unsupported (010) nanosheet comprising 2 cationic layers of orthorhombic Pca21-HfO2, polar axis c, in-plane lattice relaxed, with areas as cut, bare by PBEsol on r2SCAN+rVV10 geometries (remark: not checked against measurements) => energy of the crystal that it was cut from relative to the bulk monoclinic (P21/c) phase 60.0 meV per cation
amorphous InGaZnO4, O atom (bonded to 3 In and 1 Zn at 1.94 to 2.27 Å), defect-free, quenched sample 3 by HSE06 on r2SCAN geometries (remark: such values missed their lab check; a learned potential made the glass; the sign means little, as η is near 1) => quadrupole coupling C_Q of ¹⁷O -1.91 MHz
non-crystalline In–Ga–Zn oxide with [In]:[Ga]:[Zn] = 1:3:2, O atom (bonded to 1 In and 2 Ga; 2.14 Å from the defect) at an O vacancy holding two H (charge +2; as one H on metal and a hydroxyl; the missing O was bonded to 2 Ga and 1 Zn; nearest metals Ga at 1.9 Å, Ga at 2.0 Å, Zn at 2.9 Å, Ga at 3.3 Å and Ga at 3.3 Å) by DFT-r2SCAN (remark: such values missed their lab check; a learned potential made the glass) => quadrupole coupling C_Q of ¹⁷O 4.73 MHz, field-gradient asymmetry η 0.27
cubic RuSi [No. 221], self-supporting film (orientation (110), thickness 0.41 nm), 2 atomic layers by PBEsol on rescaled r2SCAN geometries (remark: this method missed its lab check on elements' work functions) => work function 4.87 eV